| formula | symmetry | case | method | result |
|---|---|---|---|---|
| C5H11NO5 | Cc, no. 9 | pressure: 2 GPa | DD-r²SCANH | calculated direct gap Eg,dir 9.423 eV |
| A15 Fe | - | - | PBEsol+DMFT | highest long-lived on-site d-electron moment in the paramagnetic (PM) phase 1.845 Bohr magnetons; largest unscreened (instantaneous) d-shell local moment 2.405 Bohr magnetons; quasiparticle mass enhancement 4.599 |
| IrRh6Cd | P4/mmm | on the lattice of IrRh6Zn | DFT (PBEsol) | G_Hill 156.8 GPa; Hill Young's modulus EH 405.0 GPa; elastic stiffness c11 487.6 GPa; elastic stiffness c12 245.1 GPa; elastic stiffness c13 247.6 GPa; elastic stiffness c33 461.2 GPa |
| LaHAt2 | R3m, no. 160 | with the lattice vectors of LaFAt2 | r²SCAN+D3(BJ) | elastic stiffness c33 17.06 GPa; elastic stiffness c44 4.74 GPa; Hill-averaged Poisson ratio 0.218 |
| Mo7Ru | Im-3m, no. 229 | - | DFT (PBEsol) | Hill-averaged Poisson ratio 0.325; vL (polycrystal) 6.397 km/s; transverse acoustic velocity vT in polycrystalline form 3.260 km/s; elastic-constant Debye temperature TD 439.9 K |
| CuNi2AuIn2 | Cmmm, no. 65 | -1.5% strain applied along the [001] axis | r2SCAN meta-GGA | longest center-to-vertex distance in the Au coordination polyhedron 3.510 Å; mean ε_trans 0.387 % |
| Sr2RhAl | R3m, no. 160 | - | DFT (PBEsol) | lowest Γ-point phonon frequency excluding acoustic modes (imaginary reported as negative) 70.54 cm^-1 |
| Ti2P | Pnma, no. 62 | - | AM05 | density of states N(E) averaged over approximately EF ± 0.4 eV 0.789 states/eV per atom |
| Y2Cr2B3 | C2/m, no. 12 | - | PET-OMat-S (machine-learned potential) | lowest Γ-point phonon frequency excluding acoustic modes (imaginary reported as negative) 140.3 cm^-1 |
| C6H3Cl3 | C2/c, no. 15 | - | r²SCAN+D3(BJ) | hole conductivity effective mass (directional harmonic mean) 1.973 m_0 |
| ordered Zr1.5Ti1.5Ir | R32, no. 155 | - | r2SCAN meta-GGA | formation enthalpy -0.51 eV atom⁻¹ |
| ScPTe | P4/nmm, no. 129 | with the lattice vectors of ScAsTe | r2SCAN meta-GGA | average nearest-neighbor distance 2.860 Å; mean distance between the phosphorus site and the 8 closest atoms 2.795 Å |